Calculated properties

HSE06 hybrid DFT predicts that vanadium incorporated on the Cd sublattice in zinc-blende cadmium telluride (atoms exchanged with reservoirs of the pure elements) (remark: a hybrid suits this metal reservoir poorly; not checked against measurements) has a formation energy for E_F in the middle of the band gap of 0.01 eV, a thermodynamically stable charge state at E_F = E_VBM + E_g/2 of 0.00 e, a formation energy E_f of the defect with charge +1 for a Fermi level at the top of the valence band of -0.61 eV and a formation energy E_f of the defect with charge 0 for a Fermi level at the top of the valence band of 0.01 eV.
r2SCAN+rVV10 with HSE06 band edges predicts that the F interstitial (F_{i}) in 2H-tungsten disulphide (P63/mmc) (atoms exchanged with reservoirs of the pure elements) (remark: a lower state may be missing; not checked against measurements) has a formation energy for E_F in the middle of the band gap of -1.04 eV and a thermodynamically stable charge state at E_F = E_VBM + E_g/2 of -1 e.
HSE06 hybrid DFT predicts that P incorporated on the Hf sublattice (PHf) in polar orthorhombic hafnium dioxide (Pca21) (atoms exchanged with reservoirs of the pure elements) (remark: a hybrid suits this metal reservoir poorly; not checked against measurements) has a formation energy for E_F in the middle of the band gap of 6.90 eV, a thermodynamically stable charge state at E_F = E_VBM + E_g/2 of 1 e, a formation energy E_f of the defect with charge +1 for a Fermi level at the top of the valence band of 3.86 eV and a formation energy E_f of the defect with charge -1 for a Fermi level at the top of the valence band of 10.53 eV.
r2SCAN with HSE06 band edges gives S incorporated on the C sublattice (SC) in 3C-silicon carbide (atoms exchanged with reservoirs of the pure elements) (remark: not converged with the cell's size; not checked against measurements) a formation energy for E_F in the middle of the band gap of 0.85 eV and a thermodynamically stable charge state at E_F = E_VBM + E_g/2 of 2 e.
r2SCAN with HSE06 band edges predicts that W incorporated on the Si sublattice (WSi) in zinc-blende GeSi (atoms exchanged with reservoirs of the pure elements) (remark: not checked against measurements) has a formation energy for E_F in the middle of the band gap of 3.60 eV and a thermodynamically stable charge state at E_F = E_VBM + E_g/2 of 0.00 e.
rev-vdW-DF2 with HSE06 band edges predicts that the F interstitial (F_{i}) in triclinic HZO (P-1) (ordered alloy, elemental reference states for all atomic chemical potentials) (remark: a lower state may be missing; not checked against measurements) has a formation energy for E_F in the middle of the band gap of -1.47 eV and a thermodynamically stable charge state at E_F = E_VBM + E_g/2 of -1 e.
r2SCAN+rVV10 with HSE06 band edges predicts that Br on Te's site in trigonal Te (P3121) (with the pure elements as reservoirs) (remark: an unsure finite-size correction; not checked against measurements) has a formation energy for E_F in the middle of the band gap of 0.05 eV and a thermodynamically stable charge state at E_F = E_VBM + E_g/2 of 1 e.
rev-vdW-DF2 with HSE06 band edges gives Cr incorporated on the Cd sublattice (CrCd) in cubic cadmium(II) sulfide (F-43m) (atoms exchanged with reservoirs of the pure elements) (remark: not checked against measurements) a formation energy for E_F in the middle of the band gap of 0.77 eV and a thermodynamically stable charge state at E_F = E_VBM + E_g/2 of 1 e.
r2SCAN with HSE06 band edges gives the K interstitial (K_{i}) in monoclinic zirconium oxide (P21/c) (atoms exchanged with reservoirs of the pure elements) (remark: a lower state may be missing; not checked against measurements) a formation energy for E_F in the middle of the band gap of 3.69 eV and a thermodynamically stable charge state at E_F = E_VBM + E_g/2 of 1 e.
HSE06 hybrid DFT gives Rh on Mg's site in MgO (Fm-3m) (with the pure elements as reservoirs) (remark: a hybrid suits this metal reservoir poorly; not checked against measurements) a formation energy for E_F in the middle of the band gap of 4.75 eV, a thermodynamically stable charge state at E_F = E_VBM + E_g/2 of 1 e, a formation energy E_f of the defect with charge +2 for a Fermi level at the top of the valence band of 0.82 eV, a formation energy E_f of the defect with charge +1 for a Fermi level at the top of the valence band of 1.48 eV, a formation energy E_f of the defect with charge 0 for a Fermi level at the top of the valence band of 5.19 eV and a formation energy E_f of the defect with charge -1 for a Fermi level at the top of the valence band of 9.65 eV.
rev-vdW-DF2 with HSE06 band edges gives the Zn interstitial (Zn_{i}) in rhombohedral PZT 50/50 (R3m) (atoms exchanged with reservoirs of the pure elements) (remark: a lower state may be missing; not checked against measurements) a formation energy for E_F in the middle of the band gap of 1.04 eV and a thermodynamically stable charge state at E_F = E_VBM + E_g/2 of 2 e.
HSE06 hybrid DFT predicts that Bi incorporated on the In sublattice (BiIn) in monoclinic InAl7N8 (Cm) (ordered alloy, elemental reference states for all atomic chemical potentials) (remark: not checked against measurements) has a formation energy for E_F in the middle of the band gap of 3.75 eV, a thermodynamically stable charge state at E_F = E_VBM + E_g/2 of 1 e, a formation energy E_f of the defect with charge +2 for a Fermi level at the top of the valence band of -0.52 eV, a formation energy E_f of the defect with charge +1 for a Fermi level at the top of the valence band of 1.48 eV and a formation energy E_f of the defect with charge 0 for a Fermi level at the top of the valence band of 4.16 eV.
r2SCAN+rVV10 with HSE06 band edges predicts that Zr incorporated on the Ga sublattice (ZrGa) in gallium antimonide-I (atoms exchanged with reservoirs of the pure elements) (remark: an unsure finite-size correction; not checked against measurements) has a formation energy for E_F in the middle of the band gap of 1.28 eV and a thermodynamically stable charge state at E_F = E_VBM + E_g/2 of 0.00 e.
rev-vdW-DF2 with HSE06 band edges predicts that interstitial P in Al7BN8 (Cm) (an ordered alloy, with the pure elements as reservoirs) (remark: a lower state may be missing; not checked against measurements) has a formation energy for E_F in the middle of the band gap of 4.43 eV and a thermodynamically stable charge state at E_F = E_VBM + E_g/2 of 1 e.
r2SCAN with HSE06 band edges gives Ru incorporated on the Nb sublattice (RuNb) in B-niobia (C2/c) (atoms exchanged with reservoirs of the pure elements) (remark: not checked against measurements) a formation energy for E_F in the middle of the band gap of 7.00 eV and a thermodynamically stable charge state at E_F = E_VBM + E_g/2 of 0.00 e.
r2SCAN with HSE06 band edges gives interstitial Cl in tetragonal BaTiO3 (P4mm) (with the pure elements as reservoirs) (remark: the perfect host is probably unstable at 0 K; a lower state may be missing; the guest may have taken a host atom's site; not checked against measurements) a formation energy for E_F in the middle of the band gap of 3.61 eV and a thermodynamically stable charge state at E_F = E_VBM + E_g/2 of 1 e.
rev-vdW-DF2 with HSE06 band edges predicts that Er incorporated on the Si sublattice (ErSi) in beta-silicon nitride (P63/m) (atoms exchanged with reservoirs of the pure elements) (remark: not converged with the cell's size; the guest's 4f shell is frozen; not checked against measurements) has a formation energy for E_F in the middle of the band gap of 1.78 eV and a thermodynamically stable charge state at E_F = E_VBM + E_g/2 of -1 e.
HSE06 hybrid DFT predicts that Ru incorporated on the B sublattice (RuB) in c-boron nitride (atoms exchanged with reservoirs of the pure elements) (remark: a hybrid suits this metal reservoir poorly; not checked against measurements) has a formation energy for E_F in the middle of the band gap of 10.20 eV, a thermodynamically stable charge state at E_F = E_VBM + E_g/2 of 1 e, a formation energy E_f of the defect with charge +1 for a Fermi level at the top of the valence band of 7.31 eV, a formation energy E_f of the defect with charge 0 for a Fermi level at the top of the valence band of 10.60 eV, a formation energy E_f of the defect with charge -1 for a Fermi level at the top of the valence band of 15.06 eV and a formation energy E_f of the defect with charge -2 for a Fermi level at the top of the valence band of 20.46 eV.
rev-vdW-DF2 with HSE06 band edges predicts that Al incorporated on the Zn sublattice (AlZn) in zinc-blende ZnSe (F-43m) (atoms exchanged with reservoirs of the pure elements) (remark: not checked against measurements) has a formation energy for E_F in the middle of the band gap of -0.43 eV and a thermodynamically stable charge state at E_F = E_VBM + E_g/2 of 1 e.
rev-vdW-DF2 with HSE06 band edges gives Cl incorporated on the O sublattice (ClO) in ferroelectric LN (atoms exchanged with reservoirs of the pure elements) (remark: not converged with the cell's size; not checked against measurements) a formation energy for E_F in the middle of the band gap of 1.80 eV and a thermodynamically stable charge state at E_F = E_VBM + E_g/2 of 1 e.
rev-vdW-DF2 with HSE06 band edges predicts that the F interstitial (F_{i}) in cubic aluminum antimonide (atoms exchanged with reservoirs of the pure elements) (remark: a lower state may be missing; not checked against measurements) has a formation energy for E_F in the middle of the band gap of -3.40 eV and a thermodynamically stable charge state at E_F = E_VBM + E_g/2 of -1 e.
rev-vdW-DF2 with HSE06 band edges gives Cl incorporated on the Se sublattice (ClSe) in cristobalite-like germanium diselenide (I-42d) (atoms exchanged with reservoirs of the pure elements) (remark: not checked against measurements) a formation energy for E_F in the middle of the band gap of -0.12 eV and a thermodynamically stable charge state at E_F = E_VBM + E_g/2 of 1 e.
HSE06 hybrid DFT gives Sc on La's site in hexagonal La2O3 (P-3m1) (with the pure elements as reservoirs) (remark: a hybrid suits this metal reservoir poorly; not checked against measurements) a formation energy for E_F in the middle of the band gap of 0.28 eV, a thermodynamically stable charge state at E_F = E_VBM + E_g/2 of 0.00 e, a formation energy E_f of the defect with charge +2 for a Fermi level at the top of the valence band of -1.69 eV, a formation energy E_f of the defect with charge 0 for a Fermi level at the top of the valence band of 0.28 eV, a formation energy E_f of the defect with charge -1 for a Fermi level at the top of the valence band of 5.18 eV and a formation energy E_f of the defect with charge -2 for a Fermi level at the top of the valence band of 10.15 eV.
rev-vdW-DF2 with HSE06 band edges gives Sb incorporated on the Al sublattice (SbAl) in wurtzite aluminum nitride (atoms exchanged with reservoirs of the pure elements) (remark: an unsure finite-size correction; not checked against measurements) a formation energy for E_F in the middle of the band gap of 6.63 eV and a thermodynamically stable charge state at E_F = E_VBM + E_g/2 of 2 e.